breakdown of CH$_2$CHCHCHCHCHCC already adsorbed on copper (111) into CHCHCHCC* and CH$_2$CHCH* was studied in harmonic transition-state theory on optB88-vdW//rev-vdW-DF2 (remark: the same calculation in rev-vdW-DF2 missed its lab check on barriers), where its log10 of the forward rate constant in s⁻¹ (200 °C) equals -5.8, its log10 of the forward rate constant in s⁻¹ (300 °C) equals -2.6, its log10 of the forward rate constant in s⁻¹ (400 °C) equals -0.4 and its log10 of the backward rate constant in s⁻¹ (300 °C, per site at unit coverages) equals 10.1.
the bond scission of adsorbed CH$_2$NCH that gives CH$_2$N* and CH* on the Si-terminated (10$\bar{1}$2) surface of TaSi$_2$ was studied in harmonic transition-state theory on RPBE//rev-vdW-DF2 (remark: the surface itself rearranges; the barrier may be far too high, as the path may not begin at the reactant's lowest pose), where its log10 of the forward rate constant in s⁻¹ (200 °C) equals 2.6, its log10 of the forward rate constant in s⁻¹ (300 °C) equals 4.5, its log10 of the forward rate constant in s⁻¹ (400 °C) equals 5.8 and its log10 of the backward rate constant in s⁻¹ (300 °C, per site at unit coverages) equals -1.6.
Within harmonic transition-state theory on RPBE//rev-vdW-DF2, the surface reaction CH$_2$C(N)N_ads → CH$_2$CN_ads + N_ads on NiSi(111), Ni/Si termination is found to have a log10 of the forward rate constant in s⁻¹ (200 °C) of 0.6, a log10 of the forward rate constant in s⁻¹ (300 °C) of 3.0, a log10 of the forward rate constant in s⁻¹ (400 °C) of 4.6 and a log10 of the backward rate constant in s⁻¹ (300 °C, per site at unit coverages) of 2.0.
Within harmonic transition-state theory on RPBE//rev-vdW-DF2, the reaction AlH(Me-amd)* → AlH* + Me-amd* on Al-terminated RuAl(100) (Me-amd: N,N'-dimethylacetamidinate) is found to have a log10 of the forward rate constant in s⁻¹ (200 °C) of 11.4, a log10 of the forward rate constant in s⁻¹ (300 °C) of 11.6, a log10 of the forward rate constant in s⁻¹ (400 °C) of 11.8 and a log10 of the backward rate constant in s⁻¹ (300 °C, per site at unit coverages) of 7.6.
Within harmonic transition-state theory on optB88-vdW//rev-vdW-DF2, O$_2$(ads) → 2 O(ads) on Rh(111) covered with 6.0 CO nm⁻² (A = 1.01 nm²) (remark: the same calculation in rev-vdW-DF2 missed its lab check on clean surfaces' barriers) is found to have a log10 of the forward rate constant in s⁻¹ (200 °C) of 11.9, a log10 of the forward rate constant in s⁻¹ (300 °C) of 12.1, a log10 of the forward rate constant in s⁻¹ (400 °C) of 12.3 and a log10 of the backward rate constant in s⁻¹ (300 °C, per site at unit coverages) of -7.4.
Within harmonic transition-state theory on optB88-vdW//rev-vdW-DF2, the reaction Mo(PhEt)2* → Mo(cyclo[C(CHCH3)CHCHCHCHCH])(PhEt)* + H* on Mo(110) precovered with 1.1 PhEt per nm² (1.75 nm² cell, PhEt: ethylbenzene) (remark: the same calculation in rev-vdW-DF2 missed its lab check on clean surfaces' barriers; may be too fast, as any rise to the separated fragments isn't counted) is found to have a log10 of the forward rate constant in s⁻¹ (200 °C) of 11.1, a log10 of the forward rate constant in s⁻¹ (300 °C) of 11.4 and a log10 of the forward rate constant in s⁻¹ (400 °C) of 11.7.
Within harmonic transition-state theory on optB88-vdW//rev-vdW-DF2, the reaction ScCp2Cl* + AlI3* → ScCp2* + AlClI3* on Al/Sc-terminated Al3Sc(111) (remark: the same calculation in rev-vdW-DF2 missed its lab check on barriers; further bonds break past the saddle) is found to have a log10 of the forward rate constant in s⁻¹ (200 °C, per site at unit coverages) of 4.2, a log10 of the forward rate constant in s⁻¹ (300 °C, per site at unit coverages) of 5.7, a log10 of the forward rate constant in s⁻¹ (400 °C, per site at unit coverages) of 6.7 and a log10 of the backward rate constant in s⁻¹ (300 °C, per site at unit coverages) of 13.0.
the reaction Ti(CH3)2(Cp)* → Ti(CH3)(Cp)* + CH3* on Al-terminated Al3Ti(110) was studied in harmonic transition-state theory on rev-vdW-DF2 (remark: this method missed its lab check on barriers), where its log10 of the forward rate constant in s⁻¹ (200 °C) equals 11.9, its log10 of the forward rate constant in s⁻¹ (300 °C) equals 12.1, its log10 of the forward rate constant in s⁻¹ (400 °C) equals 12.2 and its log10 of the backward rate constant in s⁻¹ (300 °C, per site at unit coverages) equals 9.8.
the reaction of adsorbed AlH$_3$Br with adsorbed TiBr$_3$ to give adsorbed TiHBr$_3$ and adsorbed AlH$_2$Br on Al-terminated γ-TiAl(110) was studied in harmonic transition-state theory on r²SCAN+rVV10//rev-vdW-DF2 (remark: the same calculation in rev-vdW-DF2 missed its lab check on barriers; a bond is so stretched that an adsorbate may be little more than its pieces; the energy of spin polarization is rev-vdW-DF2's; the slab's lower magnetic state isn't used; further bonds break past the saddle), where its log10 of the forward rate constant in s⁻¹ (200 °C, per site at unit coverages) equals 11.9, its log10 of the forward rate constant in s⁻¹ (300 °C, per site at unit coverages) equals 12.1 and its log10 of the forward rate constant in s⁻¹ (400 °C, per site at unit coverages) equals 12.2.
Within harmonic transition-state theory on rev-vdW-DF2, the decomposition of adsorbed SiN to N and Si adatoms over cobalt/silicon-terminated CoSi(100) (remark: this method missed its lab check on barriers; the saddle has no imaginary mode on a rigid slab) is found to have a log10 of the forward rate constant in s⁻¹ (200 °C) of 2.6, a log10 of the forward rate constant in s⁻¹ (300 °C) of 4.4, a log10 of the forward rate constant in s⁻¹ (400 °C) of 5.7 and a log10 of the backward rate constant in s⁻¹ (300 °C, per site at unit coverages) of 9.1.
the reaction Ru(CH3)Cp(CO)2* + O* → Ru(CH3)Cp(CO)* + CO2* on Ru(0001) was studied in harmonic transition-state theory on r²SCAN+rVV10//rev-vdW-DF2 (remark: the same calculation in rev-vdW-DF2 missed its lab check on barriers; a lower path, on which other bonds change too, may exist), where its log10 of the forward rate constant in s⁻¹ (200 °C, per site at unit coverages) equals -8.0, its log10 of the forward rate constant in s⁻¹ (300 °C, per site at unit coverages) equals -4.4, its log10 of the forward rate constant in s⁻¹ (400 °C, per site at unit coverages) equals -1.9 and its log10 of the backward rate constant in s⁻¹ (300 °C, per site at unit coverages) equals 2.8.
Within harmonic transition-state theory on RPBE//rev-vdW-DF2, the elementary step *SiH$_2$I$_2$ → *SiH$_2$I + *I on the Si/Ti-terminated (131) facet of TiSi$_2$ (C54 structure, a < b < c) (remark: an adsorbate has partly split; it probably has a faster way to split) is found to have a log10 of the forward rate constant in s⁻¹ (200 °C) of 11.7, a log10 of the forward rate constant in s⁻¹ (300 °C) of 11.9 and a log10 of the forward rate constant in s⁻¹ (400 °C) of 12.0.
the reaction AlH3(N(CH3)3)* → AlH3* + N(CH3)3* on Al-terminated θ-CuAl2(001) precovered with 21.9 Cu per nm² (1.46 nm² cell) was studied in harmonic transition-state theory on rev-vdW-DF2 (remark: this method missed its lab check on clean surfaces' barriers; the surface itself rearranges; the layer rearranges into a lower form than its reference; an adsorbed state may be short-lived; it may split as it lands; the layer has a lower arrangement that the search missed; the barrier may be far too high, as the path may not begin at the reactant's lowest pose; counts from the reactant's rearranged layer; the top may be too high, as its layer is in a higher form than the reactant's; the layer is metastable; may be too fast, as any rise to the separated fragments isn't counted), where its log10 of the forward rate constant in s⁻¹ (200 °C) equals 1.4, its log10 of the forward rate constant in s⁻¹ (300 °C) equals 3.7 and its log10 of the forward rate constant in s⁻¹ (400 °C) equals 5.2.
Within harmonic transition-state theory on rev-vdW-DF2, the C$_2$H$_4$* + O* → CH$_2$CH* + OH* step on the (111) surface of Ir (remark: this method missed its lab check on barriers) is found to have a log10 of the forward rate constant in s⁻¹ (200 °C, per site at unit coverages) of 0.9, a log10 of the forward rate constant in s⁻¹ (300 °C, per site at unit coverages) of 3.0, a log10 of the forward rate constant in s⁻¹ (400 °C, per site at unit coverages) of 4.5 and a log10 of the backward rate constant in s⁻¹ (300 °C, per site at unit coverages) of 3.7.
Within harmonic transition-state theory on r²SCAN+rVV10//rev-vdW-DF2, HN(CH$_3$)$_2$(ad) → N(CH$_3$)$_2$(ad) + H(ad) on β-Mo$_2$N(001) (Mo/N-terminated) (remark: the same calculation in rev-vdW-DF2 missed its lab check on barriers) is found to have a log10 of the forward rate constant in s⁻¹ (200 °C) of 4.1, a log10 of the forward rate constant in s⁻¹ (300 °C) of 5.7, a log10 of the forward rate constant in s⁻¹ (400 °C) of 6.8, a log10 of the backward rate constant in s⁻¹ (300 °C, per site at unit coverages) of 3.4 and a log10 of the reaction probability per collision from the gas (300 °C) of 0.0.
Within harmonic transition-state theory on RPBE//rev-vdW-DF2, the surface reaction SiCl$_3$N(CH$_3$)$_2$_ads → N(CH$_3$)$_2$_ads + SiCl$_3$_ads on tetragonal WSi$_2$(112), Si termination (remark: only an estimate, as no saddle converged; the reactant is unbound in this method, so this means little) is found to have a log10 of the forward rate constant in s⁻¹ (200 °C) of 0.0, a log10 of the forward rate constant in s⁻¹ (300 °C) of 2.3 and a log10 of the forward rate constant in s⁻¹ (400 °C) of 3.9.